Simulation summary

[rev-vdW-DF2] reaction Ru(dmpd)2(g) + 11 O2(g) → Ru(s) + 8 CO2(g) + 6 CO(g) + 11 H2(g), dmpd: 2,4-dimethylpentadienyl (remark: this method missed its lab check, putting depositions too far uphill): ZPE-uncorrected reaction energy (electronic energies only) = -35.02 eV, reaction free energy at 200 °C with each gas at 1 bar = -45.26 eV, reaction free energy at 300 °C with each gas at 1 bar = -46.96 eV, reaction free energy at 400 °C with each gas at 1 bar = -48.69 eV
[GGA-PBEsol] sphalerite-structure AlN:(Zn,Sn) with 4.17 at.% Zn and 4.17 at.% Sn relative to all cations, stress-free, one quasi-random Al44Zn2Sn2N48 cell (remark: not checked against measurements): total energy relative to the wurtzite structure = 46.7 meV per formula unit
[optB88-vdW on rev-vdW-DF2 geometries] bare RuAl(110), ordered monolayer of the thiol C12H23F3S (R-SH → RS* + ½ H2, R = 12,12,12-trifluorododecyl), 3.99 molecules per nm², 1 per cell (remark: not checked against measurements; r2SCAN+rVV10's magnetism here may be an artefact; noisy by about 0.05 eV): WF of the uncoated surface = 4.92 eV
[r²SCAN] interphase-boundary diffusion of Fe along coincidence-matched Cu(111)/β-Si3N4(0001), matched at 9:1 surface cells, rotated by 0°, Si3N4 strained by -0.3% and -0.3% (remark: this method missed its lab check; an idealized interface): activation enthalpy of diffusion in the [-101] direction, including any defect formation enthalpy = 2.00 eV, activation enthalpy of diffusion in the [1-21] direction, including any defect formation enthalpy = 2.00 eV
[r²SCAN] N_O point defect close to the interface of amorphous Al2O3 on amorphous InGaZnO4, 6.5 Å into the amorphous InGaZnO4 from interface 1 (remark: one site in one model; the glass itself may hold the carrier; includes a wider rearrangement of the stack; a lower state of another sort isn't counted; an unsure charge correction; its depth differs with its charge; the same calculation in HSE06 missed its lab check): (+7/+5) charge transition level above the a-InGaZnO4 VBM = 0.33 eV, (+5/+3) charge transition level above the a-InGaZnO4 VBM = 0.78 eV
[LAK on r2SCAN geometries] amorphous In-Ga oxide (In:Ga = 2:1), O atom (bonded to 4 In; 2.36 Å from the defect) at an O vacancy (charge 0; the missing O was bonded to 3 In; nearest metals In at 1.7 Å, In at 2.0 Å, In at 2.2 Å, In at 3.2 Å and In at 3.3 Å) (remark: such values missed their lab check; a learned potential made the glass): ¹⁷O C_Q = -1.49 MHz
[r2SCAN+rVV10] fluorinated wurtzite ZnO(10-10) with 11.9 F per nm², Cl atom (in Cl3Ti; bonded to Ti; one of 2 alike) of reacted TiCl4 (split into Cl3Ti (on F, O and Zn) and Cl (on Zn)), coverage 0.75 per nm² (remark: the surface is metastable, as it has a lower form; other products may be lower): Cl-Ti bond distance = 2.18 Å, z − z(top heavy atom of the adsorbate-free surface) = 1.8 Å
[r2SCAN+rVV10] Au(001)/BaTiO3(001)/SrRuO3(001) capacitor, listed top to bottom, with SrO-ended SrRuO3 and tetragonal P4mm BaTiO3, in short circuit, 17 cation planes thick, ending in TiO2, cubic perovskite SrRuO3 and fcc Au strained to fit the film, abrupt single-domain model, polarized away from the top interface, reached by spontaneous reversal from the opposite polarity (remark: not checked against measurements): perpendicular strain ε⊥ at the centre of the film, measured from bulk with the same in-plane lattice = -0.2 %, average out-of-plane polar displacement of cations relative to anions in the bulk = 0.14 Å